Calculated properties

r2SCAN predicts that the Vac_Sc⁰ defect (next to 4 Cu and 8 Sc) in Cu₂Sc₅ (C2/c) (calculated in a cell of 28 atoms) has a density of states within about 0.4 eV of the Fermi level of 0.981 states/eV per atom. PBEsol+D3(BJ) gives the (112̄0) surface plane of Zn₂Hg₂CdS₅ (R3m) (t_film = 6.0 Å) an electron affinity of 4.05 eV. r²SCAN+SOC gives the Ge_In defect (next to 2 Ir) in In₄IrBa (Pmma) (1/16 substitution) a density of states within about 0.4 eV of the Fermi level of 0.291 states/eV per atom. r2SCAN gives the Vac_Ga⁰ defect (6-fold site) in AlGa₈Pd₆ (R3̄) (calculated in a cell of 30 atoms) a mean outward shift of the defect site's first shell of neighbours of -0.013 Å and a largest shift of a host atom of 0.090 Å.